First-principles data

compound; symmetry; case; method; result
Al4N3P; Pm; +3% biaxial strain in the (001) plane; HSE; "distance from Al to its farthest first-shell neighbor 2.031 Å; perpendicular strain ε_⊥ along the (001) normal -1.941 %"
LaAlTe2; Pm; -3.6% uniaxial strain along [001]; HSE; "distance from Al to its farthest first-shell neighbor 2.833 Å; average transverse strain 0.973 %"
Al4P3As; Amm2; -1.5% biaxial strain in the (010) plane; r²SCAN; "distance from Al to its farthest first-shell neighbor 2.424 Å; perpendicular strain ε_⊥ along the (010) normal 0.954 %"
Pd4InGaAl4; C2/m; at 6 GPa; r²SCAN; "distance from Al to its farthest first-shell neighbor 3.094 Å; volumetric strain -3.994 %"
Al2PAs; Pmc21; at 4 GPa; r²SCAN; "distance from Al to its farthest first-shell neighbor 2.422 Å; volumetric strain -4.287 %"
Co3Al2Ge2; Immm; -1% biaxial strain in the (100) plane; r²SCAN; "distance from Al to its farthest first-shell neighbor 2.962 Å; perpendicular strain ε_⊥ along the (100) normal 0.730 %"
Ru2CuAl3; Cmmm; -; r²SCAN; distance from Al to its farthest first-shell neighbor 3.050 Å
MgLuAlO4; Imma; -; r²SCAN; distance from Al to its farthest first-shell neighbor 2.010 Å